Calculated properties

We ran ωB97M-V/SMD//B3LYP-D4 on the transformation of S(O)2(OH)(OOH) plus GeH3(GeH3) into H2SO4 plus GeH2(OH)(GeH3) under aqueous conditions (in pure water, 1 M undissociated molecules, continuum solvation only) (remark: checked against only a few measurements) and found that its Gibbs free energy of reaction at 25 °C is -375.6 kJ/mol and its electronic energy difference ΔE_el (products minus reactants) is -381.7 kJ/mol.
We ran PBE0-D3(BJ)/SMD//B3LYP-D4 on the transformation of CH3C(O)OOH plus SiF(OH)(GeH3)2 into CH3COOH plus SiF(OH)(GeH3)(OGeH3) under aqueous conditions (in pure water, 1 M undissociated molecules, continuum solvation only) (remark: checked against only a few measurements) and found that its Gibbs free energy of reaction at 25 °C is -454.7 kJ/mol.
We ran ωB97M-V/SMD//B3LYP-D4 on the aqueous reaction HOOCCOOH + Ge(OH)3(OGe(OH)3) → Ge(OH)3(OC(O)(C(O)(OH))) + Ge(OH)4 (in pure water, 1 M undissociated molecules, continuum solvation only) (remark: checked against only a few measurements) and found that its Gibbs free energy of reaction at 25 °C is 3.7 kJ/mol and its electronic energy difference ΔE_el (products minus reactants) is 4.4 kJ/mol.
When the transformation of HOCl plus GeH2(OH)(SiH3) into HCl plus GeH2(OH)(OSiH3) under aqueous conditions (in pure water, 1 M undissociated molecules, continuum solvation only) is calculated with DLPNO-CCSD(T)/CBS//B3LYP-D4 plus ωB97M-V/SMD solvation (remark: checked against only a few measurements), the Gibbs free energy of reaction at 25 °C is -368.5 kJ/mol.
We ran ωB97M-V/SMD//B3LYP-D4 on the transformation of CH3C(O)OOH plus SiF3(SiH2SiH3) into CH3COOH plus SiF3(OSiH2SiH3) under aqueous conditions (in pure water, 1 M undissociated molecules, continuum solvation only) (remark: checked against only a few measurements) and found that its Gibbs free energy of reaction at 25 °C is -528.0 kJ/mol and its electronic energy difference ΔE_el (products minus reactants) is -533.5 kJ/mol.
When the reaction of Si(OH)3(Ge(SiH3)3) with HF in water to yield SiF(OH)3 and GeH(SiH3)3 (in pure water, 1 M undissociated molecules, continuum solvation only) is calculated with ωB97M-V/SMD//B3LYP-D4 (remark: checked against only a few measurements; the continuum hydrates HF too weakly), the Gibbs free energy of reaction at 25 °C is -133.4 kJ/mol and the electronic energy difference ΔE_el (products minus reactants) is -118.1 kJ/mol.
We ran DLPNO-CCSD(T)/CBS//B3LYP-D4 plus ωB97M-V/SMD solvation on the aqueous reaction HF + GeF(OH)(GeH3)2 → GeH4 + GeF2(OH)(GeH3) (undissociated molecules at 1 mol/L in pure water, no explicit solvent) (remark: checked against only a few measurements; the continuum hydrates HF too weakly) and found that its Gibbs free energy of reaction at 25 °C is -44.2 kJ/mol.
We ran ωB97M-V/SMD//B3LYP-D4 on the transformation of NH2OH plus GeH2(OH)(SiH3) into GeH2(OH)(ONH2) plus SiH4 under aqueous conditions (in pure water, 1 M undissociated molecules, continuum solvation only) (remark: checked against only a few measurements) and found that its Gibbs free energy of reaction at 25 °C is -27.3 kJ/mol and its electronic energy difference ΔE_el (products minus reactants) is -23.7 kJ/mol.
When the aqueous-phase conversion of H3PO4 and SiF3(OHf(OH)3) to SiF3(OP(O)(OH)2) and Hf(OH)4 (in pure water, 1 M undissociated molecules, continuum solvation only) is calculated with ωB97M-V/C-PCM//B3LYP-D4 (remark: checked against only a few measurements), the Gibbs free energy of reaction at 25 °C is 50.1 kJ/mol.
We ran r2SCAN-D4/SMD//B3LYP-D4 on the aqueous reaction SiHF2(SiH3) + S(O)2(OH)(OOH) → H2SO4 + SiF2(OH)(SiH3) (undissociated molecules at 1 mol/L in pure water, no explicit solvent) (remark: checked against only a few measurements) and found that its Gibbs free energy of reaction at 25 °C is -466.7 kJ/mol.
We ran LC-ωPBE-D3(BJ)/SMD//B3LYP-D4 on the transformation of SiHF3 plus HOCl into HCl plus SiF3(OH) under aqueous conditions (in pure water, 1 M undissociated molecules, continuum solvation only) (remark: checked against only a few measurements) and found that its Gibbs free energy of reaction at 25 °C is -362.1 kJ/mol.
We ran LC-ωPBE-D3(BJ)/SMD//B3LYP-D4 on the transformation of H2O plus Sn(OH)3(OSnF3) into SnF3(OH) plus Sn(OH)4 under aqueous conditions (in pure water, 1 M undissociated molecules, continuum solvation only) (remark: checked against only a few measurements) and found that its Gibbs free energy of reaction at 25 °C is -7.4 kJ/mol.